DFT results

Task: estimate the r2SCAN+rVV10 result for BaGeSiS4 [P2_1/m, #11] (at a temperature of 600 K).
Answer: cubic-to-harmonic force ratio in percent at classical thermal displacements 24, four-phonon percentage of the total scattering rate of heat-carrying phonons 14 and Wigner coherence term as a percentage of total κL 17

Q: What does HSE06+SOC give for Hf2TeS6 [C2/m, #12]?
A: The carrier concentration n = p in the undoped material at 900 K is 3.9e+15 per cm³.